Simulation summary

According to GGA-PBEsol, BiLi (No. 221) has a ΔE_f of -0.4 eV atom⁻¹.